Simulation summary

amorphous InZnO_x (In/Zn = 1/5), O atom (bonded to 1 In and 3 Zn; 2.69 Å from the defect) at an O vacancy holding one H (charge -1; as H on metal; the missing O was bonded to 2 In and 1 Zn; nearest metals In at 1.7 Å, Zn at 1.8 Å, In at 2.6 Å, Zn at 2.8 Å and In at 3.0 Å) by DFT-r2SCAN (remark: such values missed their lab check; a learned potential made the glass; it may ionize in a larger cell; metals trap two of the electrons, and in HSE06 such forms are almost never as stable as charge +1) → ¹⁷O C_Q -2.85 MHz, quadrupole asymmetry parameter η 0.61
clean TiC(100) surface, ordered monolayer of the carboxylic acid C7H6O2 (R-COOH → RCOO* + ½ H2, R = phenyl), molecular coverage 3.06 nm⁻², 2 per periodic cell by rev-vdW-DF2 → number of adsorbate–surface bonds averaged over the molecules 2 per molecule, mean O_ads–Ti_surf bond length 2.05 Å
alpha-aluminium oxide (space group No. 167), Ca_Al–Ca_Al pair, charge -1, spin 1/2, about C1 symmetry, nucleus: O with 2 Al at 1.85 to 1.92 Å and 2 Ca at 2.12 to 2.22 Å, with the most spin by DFT-HSE06 → ¹⁷O principal hyperfine coupling constant (smallest in magnitude) 13.8 MHz, oxygen-17 hyperfine interaction tensor eigenvalue with the middle absolute value 14.1 MHz, largest-magnitude principal value of the ¹⁷O hyperfine tensor -233 MHz, core-polarization contribution to the ¹⁷O isotropic hyperfine coupling constant 68.7 MHz
aluminium nitride, Zr_Al, defect charge -1, spin moment 2 μB, concentration 1·10²⁰ cm⁻³, neglecting scattering by free electrons and holes by PBEsol (partly with r²SCAN force constants) + T-matrix and Boltzmann transport (remark: the same calculation in r2SCAN missed its lab check on dopants that give free carriers; the defect's scattering is probably a little low; leaves out scattering by the defect's spin or reorientation; from a small supercell, whose images affect the defect strongly) → avg. phonon-defect relaxation rate 1/τ_def (f = 2 THz) 2.8 ns⁻¹, avg. phonon-defect relaxation rate 1/τ_def (f = 3 THz) 37 ns⁻¹, avg. phonon-defect relaxation rate 1/τ_def (f = 4 THz) 400 ns⁻¹, avg. phonon-defect relaxation rate 1/τ_def (f = 6 THz) 210 ns⁻¹, avg. phonon-defect relaxation rate 1/τ_def (f = 8 THz) 150 ns⁻¹, avg. phonon-defect relaxation rate 1/τ_def (f = 12 THz) 140 ns⁻¹
complex of one nitrogen vacancy and 2 hydrogen atoms near the interface of Al2SiO5 on GaN(0001), distance from interface 1 1.5 Å, within GaN, (0001) Ga-face in contact with Al2SiO5 by DFT-HSE06 (remark: one site in one model; a metastable level; the passivant doesn't stay bonded at the defect; the defect moves or rebonds away from this site; includes a wider rearrangement of the stack; this method missed its lab check) → +4/+3 trap level above the GaN valence band edge 1.05 eV
homogeneous gas reaction RhCl(CO)2 + GeH3 → Rh(CO)2 + GeH3Cl (abstraction route) by ωB97X-D3(BJ) → entropy change of the reaction at 298 K and 1 bar -7.6 J/(mol K), ZPE correction to ΔH_rxn 4.6 kJ/mol
TiAl (space group P4/mmm), L10 structure, in compression along [001], other stresses relaxed by DFT-r2SCAN (remark: past the first instability in r2SCAN) → shortest Ti–Ti bond length at peak stress among bonds present in the unstrained crystal 2.95 Å, maximum Ti-Ti distance at maximum stress among pairs that are neighbors at zero strain 2.95 Å, shortest Al–Al bond length at peak stress among bonds present in the unstrained crystal 2.95 Å, maximum Al-Al distance at maximum stress among pairs that are neighbors at zero strain 2.95 Å, shortest Ti–Al bond length at peak stress among bonds present in the unstrained crystal 2.75 Å, d_max(Ti–Al) at peak stress over pairs that are neighbors at zero strain 2.75 Å
amorphous In-Ga oxide (In:Ga = 1:5), Ga atom (bonded to 5 O; 3.41 Å from the defect) at interstitial H (charge -1; as a hydroxyl; nearest metals In at 2.5 Å, Ga at 2.6 Å, Ga at 2.6 Å, In at 3.0 Å and Ga at 3.2 Å) by LAK on r²SCAN geometries (remark: such values missed their lab check; a learned potential made the glass; metals trap two of the electrons, and in HSE06 such forms are almost never as stable as charge +1; the sign means little, as η is near 1) → gallium-71 quadrupolar coupling C_Q 15.9 MHz
Al at the interface of a Σ7 (0001) twist bicrystal of hcp Ru, substitutional (Ru replaced), solute loading 2.26 atoms per nm² by PBEsol + Landauer transport (remark: the same calculation in r2SCAN missed its lab check on pure metals' clean boundaries; may not be converged) → impurity-induced excess boundary resistance (resistance × area) 0.17 fΩ m², ASR (area-specific resistance) 0.795 fΩ m², mean reflection coefficient for electrons 57.1 %, Landauer–Büttiker conductance per unit area 0.7185 ×10¹⁵ S/m²
W in place of Al at the NiAl(110)/AlN(000-1) (wurtzite, N-terminated) coincidence interface, solute occupying an Al site 2.8 Å from the interface plane, one per 0.93 nm², surface cells matched 8:11, rotated by 12.4°, AlN strained 3.7% and -2.7% by DFT-r2SCAN (remark: not checked against measurements; an idealized interface, with no sites tried inside the AlN) → segregation energy E_seg (zero: solute substituting in bulk NiAl, negative: bound) -0.38 eV
reaction Cu(hfac)(cod)* → Cu(hfac)* + cod* on Al-terminated θ-CuAl2(001) precovered with 1.6 CH3CH(CH2)CH3 per nm², 1.83 nm² cell, cod: 1,5-cyclooctadiene, hfac: hexafluoroacetylacetonate by r²SCAN+rVV10//rev-vdW-DF2 (remark: the same calculation in rev-vdW-DF2 missed its lab check on clean surfaces' barriers; the layer has a lower arrangement that the search missed; the saddle has no imaginary mode on a rigid slab; the surface itself rearranges; the layer rearranges into a lower form than its reference; the clean surface's value is doubtful; further bonds break past the saddle) → ΔΔE_TS (covered − clean, each vs. gas phase) 0.00 eV
ZnS in the cubic F-43m structure with 6.25% of the Zn atoms replaced by Ga (1.6×10²¹ cm⁻³), neutral dopants in a periodic supercell, undoped r2SCAN lattice parameters, without SOC by LAK on r²SCAN geometries (remark: not checked against measurements) → total magnetization per dopant atom 1 μ_B, local magnetization on Ga 0.34 μ_B, magnetic moment on the ligands of Ga 0.37 μ_B
bond-breaking step that turns adsorbed AlClF into adsorbed AlF plus chlorine adatom on Al/Ru-terminated RuAl(110) by optB88-vdW//rev-vdW-DF2 (remark: the same calculation in rev-vdW-DF2 missed its lab check) → activation energy from the adsorbed reactant 0.16 eV
the transition state of the gas-phase ligand exchange Co(EtCp)2 + AlH3 → CoH(EtCp) + AlH2(EtCp), doublet path, step 1 of 2 by ωB97X-D3(BJ) → interatomic distance R(Co-C) for the bond cleaved during the reaction 2.08 Å, cobalt-carbon bond order from Mayer analysis for the bond that the reaction breaks 1.44, interatomic distance R(Al-H) for the bond cleaved during the reaction 1.61 Å, aluminum-hydrogen bond order from Mayer analysis for the bond that the reaction breaks 0.81, separation of the cobalt and hydrogen atoms between which the reaction forms a bond 2.34 Å, bond order (Mayer) of the Co–H bond formed on going from reactants to products 0.14
Zr(CH3CH(CH2)CH3)Br3 adsorbed on Al-terminated D023-ZrAl3(110) by rev-vdW-DF2 (remark: this method missed its lab check) → ΔE_form (ref. Zr(s), HBr(g), CH4(g), H2(g)) -4.11 eV
SiH3 adsorbed on the Si-terminated NbSi2(10-12) surface pre-covered by 9.1 Cl nm⁻², A = 1.53 nm² by rev-vdW-DF2 (remark: the surface itself rearranges; the layer rearranges into a lower form than its reference; an adsorbed state may be short-lived; the layer has a lower arrangement that the search missed; the search may have missed a lower arrangement of the layer; may include a further rebuilding of the surface) → shortest bond from adsorbate Si to surface Si 2.39 Å, longest Si–H bond in the adsorbed species 1.49 Å
aqueous reaction in which water splits the Si-O bond of the Al-silicate cluster SiF3-OAl(OH)2(H2O), neat H₂O, associative path, 3 added explicit H₂O by LC-ωPBE-D3(BJ)/SMD//B3LYP-D4 (remark: this method missed its lab check; includes the metal's uptake of water; the metal may hold too few waters; forms with a further bridge, which can be much lower, were left out) → G(reactant complex) − G(separated reactants) at 25 °C -18.0 kJ/mol, Gibbs free energy of the first transition state (Si-O bond formation and H transfer) relative to the separated reactants at 25 °C 11.3 kJ/mol, Gibbs energy change from the separated reactants to the first intermediate (adduct) at 25 °C -14.0 kJ/mol, free energy of the hydrogen-transfer transition state TS2 with respect to the isolated reactants at 25 °C 10.9 kJ/mol, ΔG(IM2) relative to isolated reactants (adduct, T = 25 °C) 5.6 kJ/mol, Gibbs free energy of TS3 (Si-O bond cleavage) relative to the separated reactants at 25 °C 27.7 kJ/mol
cobalt monosilicide (space group No. 198), self-supporting film (orientation (100), thickness 1.75 nm), ordered adsorption of 5.2 O atoms per nm² on the upper surface of a film 32 atomic layers thick, both surfaces ending in Co/Si and cut 0.87 Å above the next Co/Si layer, current flow at 300 K along the in-plane <100> direction that conducts better by PBEsol on rescaled r²SCAN geometries (remark: not checked against measurements; for the clean film: functionals differ widely on its moments) → ballistic conductance relative to the clean film along the same crystal direction 0.846
pristine Ir(111), C atom (in CH3; bonded to 3 H, and to Ir of the surface) of the adsorbed product of the step AlMe2(OiPr) → AlMe(OiPr)* + Me*, adsorption density 0.98 nm⁻² by RPBE ΔSCF on r²SCAN+rVV10 geometries (remark: not checked against measurements; the product may have lower forms) → ΔBE (C 1s, adsorbate-free surface WF added) vs. C bonded to 3 H and Al in the gas-phase DMAI monomer, AlMe2(OiPr) -1.41 eV
hydroxylated wurtzite ZnO(10-10) bearing terminal OH, bridging OH and H2O at 3.0, 3.0 and 3.0 per nm² respectively, adsorbed product of the step O-H* + AlCl3 → O-AlCl2* + HCl, adsorption density 0.75 nm⁻² by r²SCAN on r²SCAN+rVV10 geometries (remark: the product may have lower forms) → adsorbate-induced vacuum level shift relative to the adsorbate-free surface 0.68 eV
zircon-type hafnium(IV) silicate, N_O–N_O pair, charge -1, spin 1/2, about C1 symmetry, nucleus: Hf with 7 O at 2.11 to 2.29 Å and 1 N at 2.14 Å, 2.14 Å from the atom with the most spin by PBEsol on HSE06 geometries (remark: this charge is never the stable one; the isotropic part lacks core polarization) → isotropic hyperfine coupling constant of ¹⁷⁷Hf -16.5 MHz, dipolar ¹⁷⁷Hf hyperfine coupling constant T (A∥ = a_iso + 2T) 0.91 MHz
gas-phase reaction Mo(N(CH3)2)4 + Si2H6 → MoH(N(CH3)2)3 + CH3N(CH3)SiH2SiH3 by r²SCAN-D4//ωB97X-D3(BJ) (remark: not checked against measurements) → enthalpy change of the reaction at 298 K 35.0 kJ/mol
bulk AlP (F-43m) in which 1.56% of the phosphorus sites are occupied by sulfur (impurity density 3.8×10²⁰ cm⁻³), neutral dopants in a periodic supercell, undoped r2SCAN lattice parameters, without SOC by LAK on r²SCAN geometries (remark: not checked against measurements) → host-core-aligned shift of the valence band maximum (VBM) with doping -0.022 eV, spectral weight retained by the valence band edge 97 %, sulfur character of the valence band edge 0.2 %, doping-induced conduction band edge shift (aligned at the host cores) -0.028 eV, CBM spectral weight 99 %, projection of the CBM state onto S 1.5 %
gallium(III) antimonide, H_i–H_i pair, charge 0, C1 but nearly Cs symmetry, local vibrational mode: the highest of 4, mainly a stretch of H-H by PBEsol at r²SCAN's lattice → harmonic frequency calculated in the 64-atom host supercell with one k-point 3759 cm^-1
F on O's site in amorphous In-Ga-Zn oxide (In:Ga:Zn = 2:1:3) by DD-PBE0 (remark: a learned potential made the glass; not checked against measurements; some of the neutral vacancies are shallow in r2SCAN, and may ionise in a larger cell) → standard deviation over sites of the Fermi level, counted upwards from the conduction band minimum, at which the ion takes two electrons and parts into a neutral O vacancy and a distant ion (charge +1) 0.31 eV
(Mg, Sn)-codoped w-GaN with Mg on 16.7% and Sn on 16.7% of cation sites, unstressed, disorder represented by a single Ga32Mg8Sn8N48 quasirandom cell by r²SCAN+rVV10 (remark: this method missed its lab check) → high-frequency dielectric constant perpendicular to the c axis 5.72, high-frequency dielectric constant parallel to the c axis 5.92
zinc-blende ZnS (space group F-43m), interstitial C by DFT-r2SCAN → Bader charge of the C atom in charge state +3 -0.43 e, Bader charge of the C atom in charge state +2 -0.53 e, Bader charge of the C atom in charge state +1 -0.97 e, Bader charge of the C atom in charge state -1 -1.02 e, Bader charge of the C atom in charge state -2 -1.10 e
P-4m2 Si3Ge containing P_Si substitutional defects at 3.8×10²⁰ cm⁻³ (1.04% of all Si sites), ordered alloy, neutral dopants in periodic images, 4 Si neighbours, cell of undoped host at r2SCAN, -42m, no SOC by DFT-r2SCAN (remark: not checked against measurements; another form is close in energy, and other methods may prefer it) → v_doped/v_undoped (band velocity at the Fermi surface, supercell folding corrected) 1, unfolded-band spectral weight at kF 99 %, phosphorus admixture in the band at the Fermi energy 1.0 %, band weight on replaced host atom (undoped, at FS) 0.3 %
the gas-phase abstraction Cu(Me-amd) + Cl → Cu(CH3NC(CH3)NCH2) + HCl, Me-amd: N,N'-dimethylacetamidinate by PW6B95-D3(BJ)//ωB97X-D3(BJ) (remark: the same calculation in ωB97M-V missed its lab check on activation energies; the saddle lies below the separated products) → 298 K activation enthalpy for the doublet channel measured from the separated-reactant asymptote -141.8 kJ/mol
low quartz (silicon(IV) oxide), Te_O, charge +1, spin 1/2, about C1 symmetry, nucleus: Si with 3 O at 1.59 to 1.60 Å and 1 Te at 2.47 Å, 2.47 Å from the atom with the most spin, mean of 2 alike by DFT-HSE06 → Voronoi spin population of the atom 0.002 electrons, integrated s spin density inside the atomic PAW sphere -0.003 electrons, p-orbital spin population in the atom's PAW sphere -0.006 electrons
lone Ag adatom on pristine Si(100) (asymmetric dimers, p(2×2) periodicity) by HSE06+D3(BJ)//r²SCAN+rVV10 (remark: the same calculation in r2SCAN+rVV10 missed its lab check on metal adatoms; D3's coefficients switch near this geometry) → Eb of the adatom relative to the free atom (negative = bound) -2.548 eV
ZrSiO4 (space group I41/amd), N on O's site next to N on O's site, in its lowest form at each charge by DFT-HSE06 (remark: not checked against measurements) → relaxation volume in charge state 0 1.9 Å3, formation energy sensitivity to equibiaxial tensile strain in the (001) plane for the defect with charge 0, ∂E_form/∂ε 28 meV/%, rate of change of the formation energy with uniaxial-stress tensile strain along [100], q = 0, lowest value over orientations -13 meV/%, maximum ∂E_form/∂ε over orientations, uniaxial tension along [100] with lateral relaxation, charge state 0 39 meV/%